First-principles data

Crystal, Space group, Case, Functional, Remark, Result
Pd2Ta(010) surface, "Immm, orthorhombic", 7.7 Å thick, r²SCAN, -, N(E) within ~0.2 eV of E_F 0.739 states/eV per atom
Sc2SbTe(11-20) surface, "R-3m, rhombohedral", 4.1 Å thick, r2SCAN+SOC, -, N(E) within ~0.2 eV of E_F 0.855 states/eV per atom
Ni3Co2(110) surface, "I4/mmm, tetragonal", 3.4 Å thick, GGA-PBEsol, -, N(E) within ~0.2 eV of E_F 1.439 states/eV per atom; degree of spin polarisation around E_F -76.72 %; maximum atom-resolved spin moment 1.887 μ_B
Sn6CuCo, "R-3, rhombohedral", -, HSE, -, N(E) within ~0.2 eV of E_F 0.442 states/eV per atom
CuIn3, P21/m, "(110) surface, 3.5 Å film", GGA-PBEsol, -, N(E) within ~0.2 eV of E_F 0.575 states/eV per atom
SnNiSb2(11-20) surface, "P3m1, trigonal", 4.1 Å thick, GGA-PBEsol, -, N(E) within ~0.2 eV of E_F 0.750 states/eV per atom
Al3Co2RhHf3(10-10) surface, "P-62m, hexagonal", 11.9 Å thick, r2SCAN+rVV10, -, N(E) within ~0.2 eV of E_F 0.680 states/eV per atom
Sc4SiPS2(100) surface, "I-4m2, tetragonal", 7.9 Å thick, HSE, doubtful, N(E) within ~0.2 eV of E_F 0.228 states/eV per atom
Al2Ir(10-10) surface, "P-62m, hexagonal", 12.3 Å thick, r2SCAN+SOC, -, N(E) within ~0.2 eV of E_F 0.325 states/eV per atom
MoW2Ta(110) surface, "Fm-3m, cubic", 9.0 Å thick, AM05, doubtful, N(E) within ~0.2 eV of E_F 0.687 states/eV per atom
Sn3AsTe2(110) surface, "I4/mmm, tetragonal", 12.1 Å thick, LDA, doubtful, N(E) within ~0.2 eV of E_F 0.434 states/eV per atom
PtIr2(100) surface, "I4/mmm, tetragonal", 8.2 Å thick, r²SCAN, -, N(E) within ~0.2 eV of E_F 1.231 states/eV per atom
bcc V(10-10) surface, -, 11.1 Å thick, HISS, -, N(E) within ~0.2 eV of E_F 0.881 states/eV per atom
AlTiN, "I-4m2, tetragonal", -, r²SCAN, -, N(E) within ~0.2 eV of E_F 0.601 states/eV per atom
TaTiSi, -, "(100) thin film, approximately 11 Å thick, indexed in the ordered unit cell, with Zr on the outermost Ti sites", GGA-PBEsol, -, N(E) within ~0.2 eV of E_F 0.800 states/eV per atom
GaAg2SrS4(100) surface, "I-42m, tetragonal", 6.7 Å thick, r2SCAN+D3(BJ), -, N(E) within ~0.2 eV of E_F 0.553 states/eV per atom
CrB-type NbB, "Cmcm, orthorhombic", -, optB88-vdW, -, N(E) within ~0.2 eV of E_F 0.250 states/eV per atom; ⟨v_F⟩ 5.581 10⁵ m/s
orthorhombic FeBiO3(001) surface, -, 10.7 Å thick, LDA, not the ground state, N(E) within ~0.2 eV of E_F 0.559 states/eV per atom; degree of spin polarisation around E_F -66.17 %; maximum atom-resolved spin moment 2.936 μ_B
AuPt2(0001) surface, "P-3m1, trigonal", 20.9 Å thick, WC, -, N(E) within ~0.2 eV of E_F 1.198 states/eV per atom
ZrScP2, "R-3m, rhombohedral", -, r²SCAN, -, N(E) within ~0.2 eV of E_F 0.374 states/eV per atom; ⟨v_F⟩ 6.442 10⁵ m/s
GaAuMg6, -, "(100) thin film, ~7 Å thick ({110} of the parent tetragonal lattice)", GGA-PBEsol, -, N(E) within ~0.2 eV of E_F 0.384 states/eV per atom
Zr2Ti2CrN5, I4mm, "(110) surface, 4.4 Å film", HSE, not the ground state, N(E) within ~0.2 eV of E_F 0.259 states/eV per atom; degree of spin polarisation around E_F -23.81 %; maximum atom-resolved spin moment 3.094 μ_B
body-centered cubic Au(311) surface, -, 9.3 Å thick, HISS, doubtful, N(E) within ~0.2 eV of E_F 0.207 states/eV per atom
NiPt3Fe2(110) surface, "P4/mmm, tetragonal", 5.7 Å thick, HSE, "doubtful: the run may have ended in a false, metastable or unconverged electronic or spin state", N(E) within ~0.2 eV of E_F 0.243 states/eV per atom; degree of spin polarisation around E_F -16.74 %; maximum atom-resolved spin moment 3.575 μ_B
ZnNiY2(110) surface, "P4/mmm, tetragonal", 9.7 Å thick, LDA, -, N(E) within ~0.2 eV of E_F 0.780 states/eV per atom
FeMnCaGe2, "I-4m2, tetragonal", -, LDA, -, N(E) within ~0.2 eV of E_F 0.681 states/eV per atom; degree of spin polarisation around E_F -33.87 %; maximum atom-resolved spin moment 2.052 μ_B
InCaF6, "Fm-3m, cubic", -, r2SCAN-L, -, N(E) within ~0.2 eV of E_F 1.737 states/eV per atom
Sn2Au2CaSr(11-20) surface, "P-3m1, trigonal", 7.2 Å thick, LDA, -, N(E) within ~0.2 eV of E_F 0.563 states/eV per atom
NiRh3(110) surface, "Pmmm, orthorhombic", 4.3 Å thick, GGA-PBEsol, -, N(E) within ~0.2 eV of E_F 1.958 states/eV per atom; degree of spin polarisation around E_F -3.57 %; maximum atom-resolved spin moment 0.507 μ_B
NiTa8(110) surface, "I4/mmm, tetragonal", 13.5 Å thick, WC, -, N(E) within ~0.2 eV of E_F 1.102 states/eV per atom
NiPd2, "I4/mmm, tetragonal", -, HSEsol, -, N(E) within ~0.2 eV of E_F 0.306 states/eV per atom; degree of spin polarisation around E_F -36.70 %; maximum atom-resolved spin moment 1.317 μ_B
ScZr2Zn3, P4/mmm, "(110) surface, 9.3 Å film", vdW-DF, -, N(E) within ~0.2 eV of E_F 1.012 states/eV per atom